DFT results

amorphous InGaZnO4 of low density (5.24 g/cm³), O atom (bonded to 1 In and 2 Ga; 3.87 Å from the defect) at interstitial H (charge -1; as a hydroxyl; nearest metals Zn at 2.5 Å, In at 2.7 Å, In at 2.7 Å, Zn at 3.1 Å and In at 3.3 Å) by r²SCAN (remark: such values missed their lab check; a learned potential made the glass; it may ionize in a larger cell; metals trap two of the electrons, and in HSE06 such forms are almost never as stable as charge +1; includes a lasting rearrangement of the glass) => ¹⁷O quadrupolar coupling constant C_Q 4.88 MHz, η (EFG) 0.72